DFT results

MgTaRh2 (space group P4/mmm) was studied in DFT (PBEsol), where its elastic constant C13 equals 114.4 GPa, its elastic constant C33 equals 170.0 GPa, its elastic constant C44 equals 78.91 GPa, its Drude plasma energy (mean over directions) equals 5.212 eV, its Drude plasma energy (in the basal plane) equals 4.220 eV and its Drude plasma energy (along c) equals 6.773 eV.
PtVHf₂ (space group Fm3̄m) was studied in r2SCAN+D3(BJ), where its formation energy equals -0.51 eV per atom.
HfPbSi2CGe3 (space group Cm) was studied in MACE-MPA-0 (machine-learned potential), where its lowest optical phonon at the zone centre (negative if imaginary) equals 31.87 cm⁻¹.
ScSr₂SbO₆ (space group R3̄) was studied in SevenNet-0+D3(BJ) (machine-learned potential), where its lowest optical phonon at the zone centre (negative if imaginary) equals 35.90 cm⁻¹.